{"compound": "zinc germanium dinitride", "space_group": "#160", "system": "+0.8% (0001) biaxial strain", "method": "PW91", "total energy per atom referenced to zero strain [meV/atom]": 1.578, "average in-plane stress (σxx + σyy)/2 (tensile > 0) [GPa]": 2.548}
{"compound": "InAsS4", "system": "sheet, +2% biaxial strain in its plane", "method": "revPBE", "total energy per atom referenced to zero strain [meV/atom]": 7.003, "avg. in-plane σ2D (tension > 0) [N/m]": 1.388}
{"compound": "ordered Sn0.25Si0.75", "space_group": "#42", "system": "applied [100]–[001] shear of +5.4%", "method": "DFT-PBEsol", "total energy per atom referenced to zero strain [meV/atom]": 8.459, "τ [GPa]": 2.032}
{"compound": "YAgTe2", "space_group": "#113", "system": "under uniaxial strain of -2% in the [110] direction", "method": "MACE-MPA-0 (machine-learned potential)", "total energy per atom referenced to zero strain [meV/atom]": 2.363, "uniaxial stress (+ tensile, − compressive) [GPa]": -1.282}
{"compound": "SnGeSi2O8", "space_group": "#1", "system": "+1.5% (001) biaxial strain", "method": "PET-OMat-S (machine-learned potential)", "total energy per atom referenced to zero strain [meV/atom]": 2.319, "average in-plane stress (σxx + σyy)/2 (tensile > 0) [GPa]": 1.450}
{"compound": "LuScO2Br2", "space_group": "#99", "system": "-2.4% (001) biaxial strain", "method": "PBE+D3(BJ)", "total energy per atom referenced to zero strain [meV/atom]": 13.80, "average in-plane stress (σxx + σyy)/2 (tensile > 0) [GPa]": -5.056}
{"compound": "TeSe", "space_group": "#154", "system": "-0.8% (0001) biaxial strain", "method": "DFT (LDA)", "total energy per atom referenced to zero strain [meV/atom]": 0.563, "average in-plane stress (σxx + σyy)/2 (tensile > 0) [GPa]": -0.419}
{"compound": "CuPt-ordered In0.5Ga0.5P", "space_group": "#160", "system": "-3.6% (10-10) biaxial strain", "method": "DFT-PBE", "total energy per atom referenced to zero strain [meV/atom]": 27.84, "average in-plane stress (σxx + σyy)/2 (tensile > 0) [GPa]": -5.359}